## Ga3Ni4Mn (space group R-3m), (01-18) surface, top layer Ga3Ni4Mn, then Ga3Ni4Mn
r²SCAN results
workfunction: 4.8 eV

## Ru3LaSi2 (space group P6/mmm), (10-10) surface, top layer LaRu, then Si
r²SCAN results
workfunction: 3.5 eV

## TaTiN2 (space group P4/mmm), (001) surface, top layer TiN, then TaN
r²SCAN results
workfunction: 2.9 eV

## Ga2Co3Fe (space group P-3m1), (10-10) surface, top layer Co2Ga2, then FeCo2Ga
r²SCAN results
workfunction: 4.5 eV

## AlNiY (space group P-62m), (0001) surface, top layer Ni2Al3, then Y3Ni
r²SCAN results
workfunction: 4.3 eV

## Rh5CoMg2B2 (space group P4/mbm), (210) surface, top layer Mg, then Mg and CoRh3
r²SCAN results
workfunction: 4.1 eV

## corundum-type Ti2O3 (space group R-3c), (0001) surface, top layer Ti, then 3 O
r²SCAN results
workfunction: 3.4 eV
expt.: Ti2O3 (R-3c): work function 3.9 eV (single crystal, (10-12) face, UHV cleaved)

## Ag3Sb (space group Pmmn), (001) surface, ending in AgSb over 2 Ag
r²SCAN results
workfunction: 4.5 eV